First-principles data

N substituting for O near the a-SiO₂/a-InGaZnO₄ interface, at a depth of 6.5 Å in amorphous InGaZnO₄ from interface 1 / HISS (remark: one site in one model; shallow levels aren't counted; includes a wider rearrangement of the stack; a lower state of another sort isn't counted; a more oxidized form may be more stable) / thermodynamically stable charge state with EF at the valence band maximum of amorphous InGaZnO₄: 5 e / stable charge state at the CBM of amorphous InGaZnO₄: -1 e